r²SCAN run on MoPtNi (space group Imm2, no. 44), neutral Pt_Ni defect, 27-atom cell, μ_i = μ_i(pure element) finished: formation energy = -0.27 eV
PBE run on SnSi5C6 (space group P3m1, no. 156), neutral C_Si defect (site 3 of 5), 48-atom cell, μ_i = μ_i(pure element) finished: formation energy = 4.21 eV
vdW-DF-C09 run on tungsten monoboride (WB) (space group C2/c, no. 15), neutral O_i defect, in the tungsten-rich limit, using a cell of 32 atoms (remark: doubtful: it includes the strain energy of another functional's geometry) finished: formation energy = 2.01 eV
MACE-MPA-0 (machine-learned potential) run on Ti4CN3 (space group Cmmm), neutral N vacancy (site 2 of 2), 32-atom cell, from the pure elements finished: formation energy = 2.66 eV
PBE run on open-framework elemental silicon (Si24), neutral Si_i defect, 36-atom cell, μ_i = μ_i(pure element) (remark: doubtful) finished: formation energy = 2.39 eV
r²SCAN run on YSc2Ga2N5 (space group R-3m, no. 166), neutral Y_Sc defect, 30-atom cell, μ_i = μ_i(pure element) finished: formation energy = 0.83 eV
PBEsol run on HfSnSiGeO8 (space group I-4m2, no. 119), neutral H_i defect, 24-atom cell, μ_i = μ_i(pure element) finished: formation energy = 1.11 eV
MACE-MPA-0+D3(BJ) (machine-learned potential) run on tetragonal zirconium oxide sulfide (space group P4/nmm, no. 129), neutral H_i defect, 48-atom cell, μ_i = μ_i(pure element) finished: formation energy = 1.39 eV
PBEsol+D3(BJ) run on In2Ga2PAs3 (space group R3m), neutral Ga-on-In antisite (next to 3 As and 1 P), 32-atom cell, from the pure elements (remark: doubtful: it includes the strain energy of another functional's geometry) finished: formation energy = -0.09 eV
SevenNet-l3i5 (machine-learned potential) run on KYOS (space group Pmm2, no. 25), neutral Y_K defect, 32-atom cell, μ_i = μ_i(pure element) finished: formation energy = -0.85 eV
PBEsol run on HfZrTiN3 (space group Imm2, no. 44), neutral Ti_Hf defect, 30-atom cell, μ_i = μ_i(pure element) finished: formation energy = 0.09 eV
PET-OMat-S (machine-learned potential) run on ordered Sn0.375Si0.125Ge0.5 (space group P3m1, no. 156), neutral V_Sn defect (site 1 of 3), 32-atom cell, μ_i = μ_i(pure element) finished: formation energy = 1.73 eV
LDA run on SnBiSbTe4 (space group R3m, no. 160), neutral V_Sb defect, 28-atom cell, μ_i = μ_i(pure element) finished: formation energy = 1.33 eV
PBEsol run on FeNiB2 (space group Amm2, no. 38), neutral V_B defect (site 2 of 2), 24-atom cell, μ_i = μ_i(pure element) finished: formation energy = 0.96 eV
PBEsol run on Ag4In (space group P-6m2, no. 187), neutral V_Ag defect (site 5 of 5), in the indium-rich limit, using a cell of 40 atoms finished: formation energy = 1.06 eV
PBEsol run on zinc-blende indium(III) nitride, neutral V_In defect, in the indium-rich limit, using a cell of 32 atoms finished: formation energy = 6.51 eV
PBE run on TiPdSi2 (space group Pmn2_1, no. 31), neutral Ti_Si defect (next to 4 Pd, 4 Si and 3 Ti), 32-atom cell, μ_i = μ_i(pure element) (remark: doubtful: it includes the strain energy of another functional's geometry) finished: formation energy = -0.29 eV
PET-OMat-S (machine-learned potential) run on macedonite (lead titanium oxide), neutral Pb_Ti defect, biaxially strained by +2% in the (001) plane, supercell of 40 atoms, pure-element chemical potentials (remark: doubtful: it relaxed to a cell whose proportions differ from the given one's by over 8%) finished: formation energy = 7.20 eV
PBE run on CoNi3Si8 (space group Pmmm, no. 47), neutral V_Si defect (next to 1 Co and 3 Ni), 24-atom cell, μ_i = μ_i(pure element) (remark: doubtful: it includes the strain energy of another functional's geometry) finished: formation energy = 1.27 eV
PET-MAD-S 1.6 (machine-learned potential) run on LaTiGe2 (space group Cmcm, no. 63), neutral V_Ge defect (5-fold site), 32-atom cell, μ_i = μ_i(pure element) finished: formation energy = 3.02 eV
AM05 run on Li5CuO2S (space group P4/mmm, no. 123), neutral Li_Cu defect, 36-atom cell, μ_i = μ_i(pure element) (remark: doubtful: it includes the strain energy of another functional's geometry) finished: formation energy = -1.71 eV
PET-OMat-S+D3(BJ) (machine-learned potential) run on hafnium(IV) chloride (HfCl4) (space group P-1, no. 2), neutral V_Cl defect (2-fold site), in the chlorine-rich limit, using a cell of 30 atoms finished: formation energy = 3.74 eV
SevenNet-0 (machine-learned potential) run on SnGe2SeTe2 (space group P3m1, no. 156), neutral Te_Ge defect (next to 6 Te), 24-atom cell, μ_i = μ_i(pure element) (remark: doubtful: it includes the strain energy of another functional's geometry) finished: formation energy = 0.77 eV
SevenNet-l3i5 (machine-learned potential) run on VTiCN (space group R3m, no. 160), neutral H_i defect, 28-atom cell, μ_i = μ_i(pure element) finished: formation energy = 1.31 eV
PBEsol run on In2GeSiO7 (space group Cm), neutral Si-on-In antisite, 33-atom cell, from the pure elements finished: formation energy = -0.81 eV
WC run on ordered Mg0.25Zn0.75O (space group P3m1, no. 156), neutral Li_i defect, 32-atom cell, μ_i = μ_i(pure element) (remark: doubtful: it includes the strain energy of another functional's geometry) finished: formation energy = -0.17 eV
PBEsol run on SbTe2 (space group P-3m1, no. 164), neutral Sb_Te defect, in the tellurium-rich limit, using a cell of 27 atoms (remark: doubtful) finished: formation energy = 0.33 eV
PBE run on B2NP (space group R3m, no. 160), neutral B_N defect, 28-atom cell, μ_i = μ_i(pure element) (remark: doubtful: it includes the strain energy of another functional's geometry) finished: formation energy = 2.01 eV
PBEsol run on hP12-WB2 (space group P63/mmc), neutral W vacancy, 48-atom cell, B-rich (remark: doubtful: it includes the strain energy of another functional's geometry) finished: formation energy = 1.43 eV
PBEsol+D3(BJ) run on indium(II) telluride (InTe) (space group P-6m2, no. 187), neutral Cu_i defect, in the tellurium-rich limit, using a cell of 32 atoms (remark: doubtful: it includes the strain energy of another functional's geometry) finished: formation energy = 1.17 eV
r²SCAN run on CaCrF4 (space group I4/mcm, no. 140), neutral V_F defect, 24-atom cell, μ_i = μ_i(pure element) finished: formation energy = 6.10 eV
PET-MAD-S 1.6 (machine-learned potential) run on InAlAsSb (space group R3m, no. 160), neutral In_Sb defect, 28-atom cell, μ_i = μ_i(pure element) finished: formation energy = 1.41 eV